Computed values

Compound, Space group, Functional, Result
ThPtP (thorium platinum phosphide), No. 187, the RPA on the volume (on r2SCAN's orbitals), RPA equilibrium volume 20.17 Å3/atom
Cd8Se7S, No. 216, r2SCAN+rVV10, net spin moment 0.0 μB per atom
SrMn4O8 (strontium manganese oxide), No. 14, r2SCAN, shear modulus μ 59 GPa; Young's modulus 146 GPa
TlMnF4 (thallium manganese fluoride), No. 15, r2SCAN+U, volume per atom 15 Å3/atom